DFT results

GLLB-SC predicts that MgTiF₆ (Fm3̄m) (constrained to the MgZrF₆ lattice) has a calculated band gap of 7.60 eV.

HSE06 gives CuSn₂Sb (R3m) a calculated band gap of 0.00 eV.